First-principles data

Crystal  Symmetry  Case  observed  Method  Remark  Result
InAl2  Cmcm  -  -  DFT (r2SCAN)  -  theoretical band gap 0.00 eV
Sb2Se2Te  -  nanosheet, +1.5% biaxial strain in its plane  -  DFT-PBEsol  doubtful  IP 5.53 eV
wurtzite GaSb  P63mc  at 2 GPa  GaSb (zincblende, F-43m) at ambient pressure: density 5.614 g/cm³  DFT-PBEsol  -  cell parameter a 4.255 Å; cell parameter along the c axis 7.013 Å; D_calc 5.784 g/cc; mean NN distance 2.611 Å; d_min(Sb–first shell) 2.611 Å; longest Sb–neighbour distance in the first coordination sphere 2.622 Å
Ni3AgN  P4/mmm  on the lattice of Mn3AgN  -  DFT (LDA)  -  mean density of states in a window of roughly ±0.4 eV centred on EF 1.012 states/eV per atom
VAlO3  R32  -  -  DFT-PBEsol  -  cell parameter a 4.919 Å; cell parameter along the c axis 13.20 Å; D_calc 4.538 g/cc; mean NN distance 1.915 Å
zirconium hafnium carbide (Zr2HfC3)  I4/mmm, no. 139  on the lattice of Zr2TaC3  -  WC  -  mean density of states in a window of roughly ±0.2 eV centred on EF 0.140 states/eV per atom
ordered Sn0.5Si0.5O2  C222_1, no. 20  on the lattice of GeSiO4  -  DFT-PBE  -  compression modulus 20 GPa
MoGeSi  Pnma, no. 62  +1.2% biaxial strain in the (001) plane  -  DFT-PBEsol  -  volume per atom 15.0 A^3/atom
intermetallic TiTaAl2  P4/mmm, no. 123  -  -  DFT-PBE  -  mean density of states in a window of roughly ±0.2 eV centred on EF 0.625 states/eV per atom
hcp silver  P6_3/mmc, no. 194  started as hcp  -  DFT (r2SCAN)  doubtful: it includes the strain energy of another functional's geometry  total energy with respect to the face-centered cubic phase 4.68 meV atom⁻¹
tungsten vanadium oxide (WVO4)  Cmmm, no. 65  -  -  MACE-MPA-0 (machine-learned potential)  not the ground state; doubtful: it relaxed to a cell whose proportions differ from the given one's by over 8%  volume per atom 11.5 A^3/atom
nickel bromide  R-3m, no. 166  -  ordered moment 2 μB (CdCl2 type, for Ni)  r2SCAN0  -  maximum atom-resolved spin moment 1.659 Bohr magnetons